Computed values

crystal, case, theory, remark, result
amorphous Nb2O5, "reaction Nb-O + HF → Nb-F + H-O of one molecule with one Nb-O bond, at one 1.83 Å bond picked as typical, with the attacked Nb bonded to 5 O, and the leaving O to 2 Nb at an angle of 136° to the bond", r2SCAN+rVV10, this method missed its lab check on reaction energies; a learned potential made the glass; other bonds change too; the search is unsure in glasses with a metal; the attacked bond doesn't fully break, "net reaction energy E_rxn (reference: molecule in vacuum and empty glass matrix, negative values favorable) -0.53 eV"
WO3 in the amorphous state, "reaction W-O + HBr → W-Br + H-O of one molecule with one W-O bond, single site chosen for a low-energy product: bond length 1.76 Å, W under attack with 5 O neighbors, departing O with 2 W neighbors and a bond angle of 126°", rev-vdW-DF2 on r2SCAN+rVV10 geometries, "the same calculation in r2SCAN+rVV10 missed its lab check on reaction energies; a learned potential made the glass; its cells are open ones, with large voids; the search is unsure in glasses with a metal; the molecule splits at another bond first", "net reaction energy E_rxn (reference: molecule in vacuum and empty glass matrix, negative values favorable) -1.19 eV"
reaction Ni(tmeda)Cl2* + AlCl3* → Ni(tmeda)Cl* + AlCl4* on Al-terminated NiAl(100), tmeda: tetramethylethylenediamine, RPBE//rev-vdW-DF2, this method puts whole depositions too far uphill, reaction energy with each species adsorbed separately 0.11 eV
otherwise clean pseudomorphic Si0.5Ge0.5(001)-2×1 on Si (−2.0% in-plane strain), "reaction SiH2CH3* → SiH2* + CH3* (decomposition of an adsorbed fragment; the group's CH3 moves to a surface Si atom that is two bonds from its site, and its Si atom bonds to a surface Ge atom that is two bonds from its site) at the two atoms of one dimer (Si-SiH2CH3 and Si-H), 2.36 nm² supercell", rev-vdW-DF2//r2SCAN+rVV10, "not checked against measurements; a state with two lone dangling bonds may have a lower, spin-polarized form; one random arrangement of the alloy; the reference surface relaxed to a lower form", energy of reaction 0.26 eV
amorphous hydrogenated carbon (a-C:H) containing 36 at.% hydrogen (C96H54 model), "reaction C=C + HCl → C(Cl)-CH of one molecule with one C=C bond, at one 1.37 Å bond picked for a low product, with the attacked C bonded to 1 H and 2 C, and the double bond's other C to 3 C at angles of 108° and 127° to the bond", r2SCAN+rVV10, this method missed its lab check on reaction energies; the glass is a bond-switching model, "net reaction energy E_rxn (reference: molecule in vacuum and empty glass matrix, negative values favorable) -1.66 eV"
CH3OH* → CH3* + OH* on CH2CHCHCH2-precovered Ru(0001) (2.0 CH2CHCHCH2/nm²), supercell area of 1.02 nm², RPBE//rev-vdW-DF2, not checked against measurements, reaction energy with each species adsorbed separately -0.40 eV
the reaction SiH3Cl* → SiH2Cl* + H* on Ni/Si-terminated NiSi(111) precovered with 1.3 iPr-amd per nm², "1.54 nm² cell, iPr-amd: N,N'-diisopropylacetamidinate", r2SCAN+rVV10//rev-vdW-DF2, not checked against measurements; an adsorbed state may be short-lived, reaction energy with each species adsorbed separately -1.28 eV
pristine (10-10) facet of AlN, "reaction Si2H6(g) → SiH3* + SiH3* (dissociative adsorption; SiH3 goes to the N atom and SiH3 to the Al atom) at two bonded surface atoms (bare Al and bare N), cell area 1.23 nm²", rev-vdW-DF2//r2SCAN+rVV10, not checked against measurements; other bonds change too, final-state energy referenced to the separated reactants -2.64 eV
clean (111) face of In2O3 in the bixbyite structure, "etch step *InCl2 + HCl(g) → *InCl2-Cl + H (on 1 O) (HCl splitting its H-Cl bond; once the site has reacted with 2 HCl), cell area 1.78 nm²", r2SCAN+rVV10, not checked against measurements; other bonds change too; the product isn't quite the equation's; the reference surface relaxed to a lower form, relative energy of the product (separated reactants = 0) -1.22 eV
the reaction RuH2(PF3)4* → RuH(PF3)4* + H* on Al/Ru-terminated RuAl(110), -, optB88-vdW//rev-vdW-DF2, this method puts whole depositions too far uphill; a pose with a barely broken bond is lower, reaction energy with each species adsorbed separately -1.88 eV
Si32C16O48H32 model of organosilicate glass (SiCOH) in which one bridge in four is CH2, "reaction Si-O + CH3OH → Si-OCH3 + H-O of one molecule with one Si-O bond, for one 1.63 Å Si–O bond chosen for its low-energy transition state, attacked Si coordinated by 4 O, leaving O by 2 Si, Si–O–Si angle 134°", PBE0-D3(BJ) on r2SCAN+rVV10 geometries, the same calculation in r2SCAN+rVV10 missed its lab check on reaction energies; the glass is a bond-switching model, "net reaction energy E_rxn (reference: molecule in vacuum and empty glass matrix, negative values favorable) -0.12 eV"
reaction Al(Me-amd)Cl* → AlCl* + Me-amd* on Al-terminated Ni2Al3(10-11), "Me-amd: N,N'-dimethylacetamidinate", optB88-vdW//rev-vdW-DF2, this method puts whole depositions too far uphill, reaction energy with each species adsorbed separately 0.15 eV
the reaction N2* → 2 N* on Mo/Si-terminated tetragonal MoSi2(110), -, rev-vdW-DF2, not checked against measurements, reaction energy with each species adsorbed separately -1.72 eV
reaction Rh(CH2CHCH2)* → Rh* + CH2CHCH2* on Si-terminated MnP-type RhSi(011) (axes b < a < c) precovered with 15.2 Si per nm², supercell area of 1.58 nm², optB88-vdW//rev-vdW-DF2, this method puts whole depositions too far uphill, reaction energy with each species adsorbed separately -0.08 eV
HfF4(100) with a single HfF4 unit added, "ligand transfer F* + Hhfac → hfac* + HF, which hands hfac to the added Hf atom (originally bonded to 6 F), 1.52 nm² supercell", RPBE//r2SCAN+rVV10, not checked against measurements; the product has a lower form, energy of the separated products relative to the most strongly bound state found 0.39 eV
cleavage of PCH3* into CH3* and P* on Al/Cu-terminated η2-CuAl(001) (setting with b shortest and a longest), -, optB88-vdW//rev-vdW-DF2, not checked against measurements, reaction energy with each species adsorbed separately -0.70 eV
reaction Mo((CH3)3CN)Cl2* → Mo((CH3)3CN)Cl* + Cl* on Mo(110), -, rev-vdW-DF2, this method puts whole depositions too far uphill; a bond is so stretched that an adsorbate may be little more than its pieces, reaction energy with each species adsorbed separately -0.75 eV
reaction N2H4* → 2 NH2* on Rh(111) precovered with 2.5 Me-amd per nm², "1.57 nm² cell, Me-amd: N,N'-dimethylacetamidinate", RPBE//rev-vdW-DF2, not checked against measurements, reaction energy with each species adsorbed separately -1.22 eV
reaction Ta(HN(CH3)2)(N(CH3)2)4(NH2)* → Ta(N(CH3)2)4(NH2)* + HN(CH3)2* on N-terminated ε-TaN(10-11), -, r2SCAN+rVV10//rev-vdW-DF2, this method puts whole depositions too far uphill, reaction energy with each species adsorbed separately -3.02 eV
2×1 reconstruction of the clean Si(001) surface, "reaction Si(SiH3)4(g) → Si(SiH3)3* + SiH3* (dissociative adsorption; the two halves go to facing atoms of two dimer rows) at whichever two nearby dimer atoms give the lowest path (bare Si and bare Si), 2.36 nm² supercell", RPBE//r2SCAN+rVV10, not checked against measurements; other bonds change too, product energy referenced to the separated reactants -2.63 eV
dissociative loss of I from Al(N(CH3)2)2I* to Al(N(CH3)2)2* + I* on Al-terminated ZrAl3(110) of D0₂₃ type, -, optB88-vdW//rev-vdW-DF2, this method puts whole depositions too far uphill, reaction energy with each species adsorbed separately -0.03 eV
the reaction SiH2I2* → SiH2I* + I* on Si-terminated NiSi2(111) precovered with 8.7 Cl per nm², 1.15 nm² cell, RPBE//rev-vdW-DF2, "not checked against measurements; the surface itself rearranges; the layer rearranges into a higher form than its reference, and a lower one may exist; an adsorbed state may be short-lived", reaction energy with each species adsorbed separately 2.97 eV
the reaction Si3H8* → SiH3SiH2SiH2* + H* on Si-terminated Mo3Si(110) precovered with 8.9 Si per nm², 1.35 nm² cell, optB88-vdW//rev-vdW-DF2, not checked against measurements, reaction energy with each species adsorbed separately -0.70 eV
reaction Ir(MeCp)(chd)* + O* → Ir(cyclo[C(CH2)CHCHCHCH])(chd)* + OH* on Ir(100), "chd: 1,3-cyclohexadiene", rev-vdW-DF2, "this method puts whole depositions too far uphill; an adsorbate's ring lies on the surface, and has nearly left its metal", reaction energy with each species adsorbed separately -1.41 eV